Crystal  Space group  Functional  Result
CaGe2VO7  C2, No. 5  r²SCAN+U and HSE06  elastic modulus c46 19.9 GPa
HgBeSe2  I-42d, No. 122  r²SCAN  elastic modulus c11 94.3 GPa; elastic modulus c12 52.7 GPa; elastic modulus c13 50.1 GPa; elastic modulus c33 80.4 GPa; elastic modulus c44 37.7 GPa; elastic modulus c66 41.6 GPa
PtP2S6  C2  r²SCAN+rVV10 and r²SCAN  elastic modulus c44 5.6 GPa; elastic modulus c55 8.4 GPa; elastic modulus c66 41.9 GPa; elastic modulus c15 -0.4 GPa; elastic modulus c25 -0.7 GPa; elastic modulus c35 0.2 GPa
MgGaVO4  P4_122, No. 91  r²SCAN+U and HSE06  elastic modulus c11 348 GPa; elastic modulus c12 99.0 GPa; elastic modulus c13 140 GPa; elastic modulus c33 287 GPa; elastic modulus c44 103 GPa; elastic modulus c66 74.5 GPa
ordered Sn0.5Ge0.5Se  Pmc2_1, No. 26  r²SCAN+rVV10 and r²SCAN  elastic modulus c44 21.7 GPa; elastic modulus c55 18.3 GPa; elastic modulus c66 36.1 GPa
CsH2F3  P2_12_12_1, No. 19  r²SCAN  elastic modulus c44 3.4 GPa; elastic modulus c55 4.5 GPa; elastic modulus c66 4.2 GPa
defect chalcopyrite CdAl2S4  I-4, No. 82  r²SCAN  elastic modulus c16 2.2 GPa
AgGa5Se4S4  P-42m, No. 111  r²SCAN  elastic modulus c11 68.0 GPa; elastic modulus c12 43.2 GPa; elastic modulus c13 27.4 GPa; elastic modulus c33 52.0 GPa; elastic modulus c44 18.7 GPa; elastic modulus c66 43.4 GPa
Cu2ZnSiSe2S2  Fmm2, No. 42  r²SCAN  elastic modulus c44 44.3 GPa; elastic modulus c55 48.1 GPa; elastic modulus c66 21.5 GPa
Mg2Co3O8  P6_3mc, No. 186  r²SCAN+U and HSE06  elastic modulus c11 320 GPa; elastic modulus c12 130 GPa; elastic modulus c13 105 GPa; elastic modulus c33 209 GPa; elastic modulus c44 53.4 GPa
RhSF  P3m1, No. 156  r²SCAN+rVV10 and r²SCAN  elastic modulus c11 195 GPa; elastic modulus c12 58.2 GPa; elastic modulus c13 29.1 GPa; elastic modulus c33 45.2 GPa; elastic modulus c44 20.5 GPa; elastic modulus c14 -13.2 GPa
Li3NbO4  Pmn2_1, No. 31  r²SCAN  elastic modulus c11 121 GPa; elastic modulus c12 50.1 GPa; elastic modulus c13 50.9 GPa; elastic modulus c22 114 GPa; elastic modulus c23 49.6 GPa; elastic modulus c33 64.0 GPa
Zn2SiS4  I-42m, No. 121  r²SCAN  elastic modulus c11 76.5 GPa; elastic modulus c12 27.3 GPa; elastic modulus c13 44.5 GPa; elastic modulus c33 76.1 GPa; elastic modulus c44 44.8 GPa; elastic modulus c66 32.7 GPa
CdBeSe2  Pmc21  r²SCAN  elastic modulus c11 93.7 GPa; elastic modulus c12 42.9 GPa; elastic modulus c13 32.6 GPa; elastic modulus c22 110 GPa; elastic modulus c23 44.6 GPa; elastic modulus c33 124 GPa
SrAu2SiSe4  I222  r²SCAN+rVV10 and r²SCAN  elastic modulus c11 83.4 GPa; elastic modulus c12 18.6 GPa; elastic modulus c13 33.2 GPa; elastic modulus c22 50.8 GPa; elastic modulus c23 24.8 GPa; elastic modulus c33 33.8 GPa
Ag2SiTe3  Cmc2_1, No. 36  r²SCAN+rVV10 and r²SCAN  elastic modulus c44 11.5 GPa; elastic modulus c55 12.8 GPa; elastic modulus c66 13.4 GPa